compound  space group  theory  density [g/cm³]  energy above competing phases [meV/atom]  cohesive energy [eV/atom]
Rh$_{16}$W$_7$SeO$_{48}$  Fmmm  r2SCAN  8.13  34  5.32